[SevenNet-l3i5 (machine-learned potential)] WMo2 (Fmmm, #69), -1.5% biaxial strain in the (001) plane: energy relative to the unstrained cell = 5.867 meV/atom, mean in-plane stress, positive in tension = -4.050 GPa
[PET-OMAD-S (machine-learned potential)] GeCSe4 (Cc, #9), +1.12% shear strain between [100] and [010]: energy relative to the unstrained cell = 0.133 meV/atom, shear stress = 0.168 GPa